Simulation summary

Crystal & Symmetry & Method & net spin moment [Bohr magnetons per atom] \\
\hline
hexagonal Ni₂SbTe & P6̄m2 & r²SCAN & 0.0 \\
monoclinic In₂Ba₄O₇ & P2₁/c & r²SCAN & 0.0 \\
SrZrO3 & Pnma & HSE & 0.0 \\
rhombohedral Nb₃O & R3̄c & r2SCANh & 0.0 \\
tetragonal Cd₄MgTe₅ & I4̄m2 & HSEsol & 0.0 \\
cubic Tc₂VSi & Fm3̄m & r²SCAN & 0.0 \\
Sc2ZrN2 & Immm & r²SCAN & 0.0 \\
Ba3Si2B6O16 & P-1 & r²SCAN & 0.0 \\
β-BaZrP₂O₈ & - & r²SCAN & 0.0 \\
trigonal Zr₅Te₆ & P3̄m1 & r²SCAN & 0.0 \\
monoclinic Ga₂Se₅ & C2/c & r²SCAN & 0.0 \\
tetragonal Ta₂ZnO₆ & P4₂/mnm & r²SCAN & 0.0 \\